DFT results

Task: estimate the GW (G0W0@PBE) result for niningerite (magnesium sulphide) (ε_biax = +2.25% in the (111) plane).
Answer: calculated Eg^dir 4.768 eV

Q: What does GGA-PBEsol give for Fe2PtNi5 (Pmmm)?
A: The atomic volume is 11.3 Å³ per atom.

Q: What does SevenNet-0+D3(BJ) (machine-learned potential) give for In2GaAlSb4 (R3m)?
A: The atomic volume is 32.0 Å³ per atom.

Task: estimate the PET-OMat-S (machine-learned potential) result for manganese nickel nitride (Mn₃NiN) (P4/mmm).
Answer: formation energy -0.12 eV atom⁻¹

Task: estimate the rigid-ion Morse (force field) result for the magnesium nickel oxide MgNi₃O₄ (R3̄m) (at a pressure of 1.5 GPa).
Answer: atomic volume 9.2 Å³ per atom

Task: estimate the GGA-PBEsol result for In3GaO6 (R3) (-1.2% biaxial strain in the (11-20) plane) (remark: doubtful).
Answer: harmonic mean of the directional hole effective masses 1.683 m_0

Q: What does GGA-PBEsol give for lithium hexafluoroarsenate (LiAsF₆) (R3̄) (-2% [112̄0] uniaxial strain)?
A: The atomic volume is 12.0 Å³ per atom.

Task: estimate the optB88-vdW result for the sodium lutetium selenide NaLuSe₂ (R3̄m).
Answer: atomic volume 24.6 Å³ per atom